| Formula | Case | Method | Remark | Result |
|---|---|---|---|---|
| low-density non-crystalline InGaZnO4 (mass density 5.24 g/cm³) | O atom (bonded to 3 In; 3.99 Å from the defect) at interstitial H (charge +1; as a hydroxyl; nearest metals In at 2.8 Å, Zn at 2.9 Å, In at 3.0 Å, Zn at 3.0 Å and In at 3.1 Å) | r2SCAN | such values missed their lab check; a learned potential made the glass; includes a lasting rearrangement of the glass | C_Q(¹⁷O) 4.19 MHz; electric-field-gradient (EFG) asymmetry η 0.47 |
| amorphous In-Ga-Zn oxide (In:Ga:Zn = 4:2:3) | O atom (bonded to 4 Zn; 2.91 Å from the defect) at interstitial H (charge -1; as a hydroxyl; nearest metals Ga at 2.3 Å, Zn at 2.5 Å, Zn at 2.5 Å, Zn at 2.5 Å and Ga at 2.6 Å) | r2SCAN | such values missed their lab check; a learned potential made the glass; it may ionize in a larger cell; metals trap two of the electrons, and in HSE06 such forms are almost never as stable as charge +1 | C_Q(¹⁷O) -2.39 MHz; electric-field-gradient (EFG) asymmetry η 0.65 |
| amorphous indium gallium zinc oxide with an atomic ratio of In:Ga:Zn = 5:1:3 | O atom (bonded to 3 In and 1 Zn at 1.96 to 2.28 Å), defect-free, quenched sample 1 | r²SCAN with semicore states | such values missed their lab check; a learned potential made the glass | C_Q(¹⁷O) -2.10 MHz |
| amorphous In-Ga oxide (In:Ga = 1:2) | O atom (bonded to 2 In and 1 Ga; 2.96 Å from the defect) at an O vacancy (charge 0; the missing O was bonded to 4 In; nearest metals In at 1.9 Å, In at 2.1 Å, In at 2.2 Å, Ga at 3.3 Å and In at 3.6 Å) | r2SCAN | such values missed their lab check; a learned potential made the glass | C_Q(¹⁷O) 3.90 MHz; electric-field-gradient (EFG) asymmetry η 0.65 |
| amorphous In-Ga-Zn oxide (In:Ga:Zn = 2:1:3) | O atom (bonded to 2 In and 1 Zn; to 2 In and 2 Zn without the defect; 3.15 Å from the defect) at an O vacancy holding one H (charge +1; as H on metal; the missing O was bonded to 1 In, 1 Ga and 2 Zn; nearest metals Ga at 1.8 Å, Zn at 2.0 Å, Zn at 2.4 Å, In at 2.6 Å and Zn at 3.5 Å) | LAK on r²SCAN geometries | such values missed their lab check; a learned potential made the glass | C_Q(¹⁷O) 3.58 MHz |
| amorphous oxide of In and Zn in the atomic ratio 1:3 | O atom (bonded to 1 In and 3 Zn at 2.00 to 2.16 Å), defect-free, quenched sample 1 | LAK on r²SCAN geometries | such values missed their lab check; a learned potential made the glass; the sign means little, as η is near 1 | C_Q(¹⁷O) 1.72 MHz |
| amorphous indium gallium zinc oxide with an atomic ratio of In:Ga:Zn = 2:1:2 | O atom (bonded to 2 In, 1 Ga and 1 Zn; to 1 In, 1 Ga and 2 Zn without the defect; 3.28 Å from the defect) at interstitial H (charge -1; as a hydroxyl; nearest metals Ga at 2.4 Å, Zn at 2.4 Å, Zn at 2.6 Å, Zn at 2.7 Å and Zn at 2.9 Å) | r2SCAN | such values missed their lab check; a learned potential made the glass; metals trap two of the electrons, and in HSE06 such forms are almost never as stable as charge +1; includes a lasting rearrangement of the glass | C_Q(¹⁷O) 3.43 MHz; electric-field-gradient (EFG) asymmetry η 0.29 |
| amorphous oxide of In and Ga in the atomic ratio 3:1 | O atom (bonded to 2 In and 1 Ga; 3.54 Å from the defect) at an O vacancy (charge 0; the missing O was bonded to 1 In and 2 Ga; nearest metals Ga at 2.0 Å, In at 2.0 Å, Ga at 2.7 Å, Ga at 3.2 Å and In at 3.5 Å) | LAK on r²SCAN geometries | such values missed their lab check; a learned potential made the glass | C_Q(¹⁷O) 4.98 MHz |
| amorphous In-Ga-Zn oxide (In:Ga:Zn = 1:3:6) | O atom (bonded to 2 In, 1 Ga and 1 Zn at 1.95 to 2.27 Å), defect-free, quenched sample 2 | r²SCAN with semicore states | such values missed their lab check; a learned potential made the glass | C_Q(¹⁷O) 2.32 MHz |
| amorphous indium gallium zinc oxide with an atomic ratio of In:Ga:Zn = 5:1:6 | O atom (bonded to 2 In and 2 Zn; 2.45 Å from the defect) at an O vacancy holding one H (charge -1; as H on metal; the missing O was bonded to 2 In and 2 Zn; nearest metals Zn at 2.0 Å, Zn at 2.1 Å, In at 2.1 Å, In at 2.3 Å and In at 3.7 Å) | HSE06 on r²SCAN geometries | such values missed their lab check; a learned potential made the glass; metals trap two of the electrons, and in HSE06 such forms are almost never as stable as charge +1; includes a lasting rearrangement of the glass | C_Q(¹⁷O) -3.62 MHz |
| amorphous indium gallium zinc oxide with an atomic ratio of In:Ga:Zn = 1:3:2 | O atom (bonded to 2 Ga and 1 Zn; 3.16 Å from the defect) at an O vacancy (charge +2; the missing O was bonded to 3 Ga; nearest metals Ga at 2.3 Å, Ga at 2.6 Å, Ga at 2.8 Å, Ga at 2.8 Å and Zn at 2.9 Å) | HSE06 on r²SCAN geometries | such values missed their lab check; a learned potential made the glass | C_Q(¹⁷O) 6.09 MHz |
| amorphous indium gallium zinc oxide with an atomic ratio of In:Ga:Zn = 1:1:2 | O atom (bonded to 1 In, 1 Ga and 3 Zn; to 1 In, 1 Ga and 2 Zn without the defect; 2.91 Å from the defect) at an O vacancy (charge 0; the missing O was bonded to 1 In, 1 Ga and 2 Zn; nearest metals Ga at 1.7 Å, Zn at 1.7 Å, In at 1.8 Å, Zn at 2.3 Å and In at 3.4 Å) | HSE06 on r²SCAN geometries | such values missed their lab check; a learned potential made the glass | C_Q(¹⁷O) -1.17 MHz |
| amorphous In-Ga-Zn oxide (In:Ga:Zn = 2:1:1) | O atom (bonded to 1 In and 3 Zn; to 1 In and 4 Zn without the defect; 3.73 Å from the defect) at an O vacancy (charge +2; the missing O was bonded to 2 In and 1 Ga; nearest metals In at 2.2 Å, Ga at 2.7 Å, Zn at 2.7 Å, In at 2.7 Å and Zn at 3.0 Å) | LAK on r²SCAN geometries | such values missed their lab check; a learned potential made the glass | C_Q(¹⁷O) 1.66 MHz |
| amorphous oxide of Ga and Zn in the atomic ratio 1:1 | O atom (bonded to 2 Ga and 1 Zn; 3.13 Å from the defect) at an O vacancy (charge +2; the missing O was bonded to 1 Ga and 3 Zn; nearest metals Zn at 2.0 Å, Zn at 2.3 Å, Zn at 2.5 Å, Ga at 3.2 Å and Ga at 3.2 Å) | r2SCAN | such values missed their lab check; a learned potential made the glass; includes a lasting rearrangement of the glass | C_Q(¹⁷O) 5.00 MHz; electric-field-gradient (EFG) asymmetry η 0.81 |
| amorphous In-Ga-Zn oxide (In:Ga:Zn = 3:1:2) | O atom (bonded to 4 In; 2.83 Å from the defect) at an O vacancy holding one H (charge +1; as H on metal; the missing O was bonded to 4 In; nearest metals In at 2.1 Å, In at 2.3 Å, In at 2.3 Å, In at 2.5 Å and Ga at 3.5 Å) | r2SCAN | such values missed their lab check; a learned potential made the glass | C_Q(¹⁷O) -1.74 MHz; electric-field-gradient (EFG) asymmetry η 0.75 |
| amorphous Ga-Zn oxide (Ga:Zn = 5:1) | O atom (bonded to 2 Ga and 1 Zn at 1.84 to 1.93 Å), defect-free, quenched sample 1 | HSE06 on r²SCAN geometries | such values missed their lab check; a learned potential made the glass | C_Q(¹⁷O) 5.43 MHz |
| amorphous In-Ga-Zn oxide (In:Ga:Zn = 1:2:1) | O atom (bonded to 1 In, 2 Ga and 1 Zn; to 1 In and 2 Ga without the defect; 3.95 Å from the defect) at an O vacancy holding one H (charge +1; as H on metal; the missing O was bonded to 1 In, 1 Ga and 1 Zn; nearest metals Ga at 1.7 Å, Zn at 1.9 Å, In at 2.9 Å, Zn at 3.5 Å and Ga at 3.5 Å) | HSE06 on r²SCAN geometries | such values missed their lab check; a learned potential made the glass; includes a lasting rearrangement of the glass | C_Q(¹⁷O) 4.40 MHz |
| amorphous In-Ga-Zn oxide (In:Ga:Zn = 10:1:1) | O atom (bonded to 2 Ga and 1 Zn; 3.12 Å from the defect) at an O vacancy (charge +2; the missing O was bonded to 2 In, 1 Ga and 1 Zn; nearest metals Zn at 1.9 Å, In at 2.3 Å, In at 2.5 Å, Ga at 2.5 Å and Ga at 3.6 Å) | r2SCAN | such values missed their lab check; a learned potential made the glass | C_Q(¹⁷O) 4.53 MHz; electric-field-gradient (EFG) asymmetry η 0.15 |
| amorphous In-Zn oxide (In:Zn = 1:2) | O atom (bonded to 1 In and 2 Zn; to 2 In and 2 Zn without the defect; 2.53 Å from the defect) at interstitial H (charge -1; as H on metal; nearest metals Zn at 1.7 Å, Zn at 1.8 Å, In at 2.1 Å, Zn at 3.1 Å and Zn at 3.7 Å) | r2SCAN | such values missed their lab check; a learned potential made the glass; usually not the lowest form at this charge | C_Q(¹⁷O) 4.23 MHz; electric-field-gradient (EFG) asymmetry η 0.17 |
| amorphous oxide of Ga and Zn in the atomic ratio 1:2 | O atom (bonded to 1 Ga and 3 Zn; to 3 Zn without the defect; 3.99 Å from the defect) at an O vacancy holding one H (charge -1; as H on metal; the missing O was bonded to 1 Ga and 3 Zn; nearest metals Zn at 1.5 Å, Zn at 1.6 Å, Zn at 1.8 Å, Zn at 2.0 Å and Zn at 3.3 Å) | r2SCAN | such values missed their lab check; a learned potential made the glass; metals trap two of the electrons, and in HSE06 such forms are almost never as stable as charge +1 | C_Q(¹⁷O) 2.66 MHz; electric-field-gradient (EFG) asymmetry η 0.14 |